First-principles data

| formula | symmetry | system | method | mean atomic volume [A^3/atom] |
|---|---|---|---|---|
| C2N2O6S2 | C2/c | at p = 6 GPa | r2SCAN+D4+SOC | 11 |
| Ca5Cd4Sn | P4/mmm | - | r2SCAN meta-GGA | 28 |
| rhodium pernitride | Pnnm | +1.6% uniaxial strain parallel to [010] | DFT (PBEsol) | 9 |
| Mg3Cd2HgTe6 | Cm | +3% uniaxial strain along [100] | DFT (PBEsol) | 34 |